Computed values

DFT (r2SCAN) predicts that TiNbSnB (P-6m2) has an interband ε2 at 3 eV of 19 and an interband ε2 at 5 eV of 14.
DFT (r2SCAN) gives Hf3Pd4 (R-3) an interband ε2 at 3 eV of 10 and an interband ε2 at 5 eV of 11.
DFT (r2SCAN) gives CrFeRh2 (I-4m2) an interband ε2 at 0.5 eV of 61, an interband ε2 at 0.75 eV of 60, an interband ε2 at 1 eV of 55, an interband ε2 at 1.25 eV of 43, an interband ε2 at 1.5 eV of 41 and an interband ε2 at 2 eV of 36.
DFT (r2SCAN) gives Hf2Pd8P (Immm) an interband ε2 at 0.5 eV of 29, an interband ε2 at 0.75 eV of 27, an interband ε2 at 1 eV of 22, an interband ε2 at 1.25 eV of 19, an interband ε2 at 1.5 eV of 17 and an interband ε2 at 2 eV of 18.
DFT (r2SCAN) gives CuPtZnZr (No. 216) an interband ε2 at 3 eV of 13 and an interband ε2 at 5 eV of 14.
DFT (r2SCAN) gives LiTl (No. 64) an interband ε2 at 0.5 eV of 110, an interband ε2 at 0.75 eV of 67, an interband ε2 at 1 eV of 55, an interband ε2 at 1.25 eV of 47, an interband ε2 at 1.5 eV of 33 and an interband ε2 at 2 eV of 20.
DFT (r2SCAN) gives Au2GaInSr (No. 129) an interband ε2 at 0.5 eV of 98, an interband ε2 at 0.75 eV of 49, an interband ε2 at 1 eV of 37, an interband ε2 at 1.25 eV of 35, an interband ε2 at 1.5 eV of 27 and an interband ε2 at 2 eV of 14.
DFT (r2SCAN) gives Ca2Ge3Ir4Sc (No. 115) an interband ε2 at 0.5 eV of 46, an interband ε2 at 0.75 eV of 31, an interband ε2 at 1 eV of 21, an interband ε2 at 1.25 eV of 20, an interband ε2 at 1.5 eV of 19 and an interband ε2 at 2 eV of 16.
DFT (r2SCAN) predicts that Pd9AuZn2 (P4/mmm) has an interband ε2 at 3 eV of 9.1 and an interband ε2 at 5 eV of 5.3.
DFT (r2SCAN) predicts that Au3CuTi4 (No. 99) has an interband ε2 at 0.5 eV of 11, an interband ε2 at 0.75 eV of 30, an interband ε2 at 1 eV of 33, an interband ε2 at 1.25 eV of 27, an interband ε2 at 1.5 eV of 26 and an interband ε2 at 2 eV of 30.
DFT (r2SCAN) predicts that YNiPtGa (P63mc) has an interband ε2 at 0.5 eV of 89, an interband ε2 at 0.75 eV of 43, an interband ε2 at 1 eV of 23, an interband ε2 at 1.25 eV of 18, an interband ε2 at 1.5 eV of 18 and an interband ε2 at 2 eV of 13.
DFT (r2SCAN) gives YCu3Ga2 (P63/mmc) an interband ε2 at 3 eV of 8.6 and an interband ε2 at 5 eV of 7.9.
DFT (r2SCAN) gives CaLa2RuY (No. 123) an interband ε2 at 3 eV of 12 and an interband ε2 at 5 eV of 3.5.
r2SCAN+rVV10 predicts that Y8P3Te4Se (R-3m) has an interband ε2 at 0.5 eV of 25, an interband ε2 at 0.75 eV of 12, an interband ε2 at 1 eV of 6.1, an interband ε2 at 1.25 eV of 3.5, an interband ε2 at 1.5 eV of 4.9 and an interband ε2 at 2 eV of 5.8.
DFT (r2SCAN) gives ZrNi2Ge2 (P4/nmm) an interband ε2 at 0.5 eV of 48, an interband ε2 at 0.75 eV of 39, an interband ε2 at 1 eV of 25, an interband ε2 at 1.25 eV of 21, an interband ε2 at 1.5 eV of 22 and an interband ε2 at 2 eV of 21.
DFT (r2SCAN) predicts that Mg8Au3Bi2 (Cmmm) has an interband ε2 at 3 eV of 16 and an interband ε2 at 5 eV of 4.6.